a Ga dangling bond (backed by three N) with added H near the interface of SiO2 on the polar faces of GaN (0.7 Å into the GaN from interface 1, the Ga face, (0001), of GaN against SiO2) was studied in HISS (remark: one site in one model; a metastable level in HSE06; a lower structure may be missing; the passivant doesn't stay bonded at the defect; the defect moves or rebonds away from this site; its depth differs with its charge; the same calculation in HSE06 missed its lab check), where its +2/+1 trap level above the GaN valence band edge equals 2.87 eV.
near-interfacial nitrogen vacancy in the Al2O3/GaN(0001) system (GaN side of interface 2, the N-face (000-1) of GaN facing Al2O3, 3.5 Å in, 4 Ga neighbours) was studied in HISS (remark: one site in one model; the same calculation in HSE06 missed its lab check), where its +1/-1 trap level above the GaN valence band edge equals 3.59 eV.
Within TASK, interstitial H at the interfaces of Si3N4 on both polar surfaces of GaN (5.4 Å into the GaN from interface 2, the N face, (000-1), of GaN against Si3N4, bonded to 1 Ga + 1 N at charge +1, bonded to 3 Ga at charge -1) (remark: one site in one model; the same calculation in HSE06 missed its lab check) is found to have a +1/-1 trap level above the GaN valence band edge of 2.27 eV.